Calculated properties

Li2CdSiSe3Te (space group Cm, monoclinic), P = 0.5 GPa / GGA-PBEsol / bulk modulus B0 38 GPa
Lu3O4At (space group P4/mmm, tetragonal) / PET-MAD-S 1.6 (machine-learned potential) / bulk modulus B0 68 GPa
Co2TaN3 (space group C2/m, monoclinic) / GGA-PBEsol / bulk modulus B0 317 GPa
Na2LiMnH6 (space group P-3m1, trigonal) / GGA-PBEsol / bulk modulus B0 18 GPa